Simulation summary

A neutral W vacancy (next to 4 Se and 2 Te) in WMoSe3Te (Pmm2) (24-atom cell) was studied in HSE06, where its calculated gap between the highest occupied and lowest unoccupied levels equals 0.000 eV. Mn2Mg25Se27 (Imm2, orthorhombic) (two solute atoms near each other) was studied in HSE06, where its calculated largest energy gap near the Fermi level equals 3.133 eV, its calculated gap between the highest occupied and lowest unoccupied levels equals 3.133 eV, its M_tot per cell equals 10 Bohr magnetons, its largest local spin magnetic moment μ_spin equals 4.568 Bohr magnetons and its pair interaction energy E_int (negative values indicate attraction) equals 0.010 eV.